Task: estimate the TASK result for an O vacancy near the interface of orthorhombic Hf0.5Zr0.5O2(100) on amorphous SiO2 (2.1 Å into the amorphous SiO2 from interface 2, at a site bonded to 2 Si) (remark: one site in one model; shallow levels aren't counted).
Answer: preferred charge state with E_F at the top of the valence band of orthorhombic Hf0.5Zr0.5O2 2 e and favored charge state at E_F = E_C of orthorhombic Hf0.5Zr0.5O2 0.00 e